We ran LAK on r2SCAN geometries on an O atom (bonded to 1 In and 2 Ga; 3.55 Å from the defect) at interstitial H (charge -1; as H on metal; nearest metals Ga at 1.5 Å, In at 2.7 Å, Ga at 2.8 Å, Ga at 3.5 Å and Ga at 3.6 Å) in a-InGaO (In:Ga = 1:2) (remark: such values missed their lab check; a learned potential made the glass; usually not the lowest form at this charge; includes a lasting rearrangement of the glass) and found that its quadrupole coupling C_Q of ¹⁷O is 4.77 MHz. When an O atom (bonded to 3 Ga; 3.68 Å from the defect) at interstitial H (charge -1; as a hydroxyl; nearest metals Ga at 2.4 Å, Zn at 2.4 Å, Zn at 2.5 Å, Ga at 3.0 Å and Ga at 3.4 Å) in a-GaZnO (Ga:Zn = 2:1) is calculated with HSE06 on r2SCAN geometries (remark: such values missed their lab check; a learned potential made the glass; metals trap two of the electrons; includes a lasting rearrangement of the glass), the quadrupole coupling C_Q of ¹⁷O is -4.59 MHz.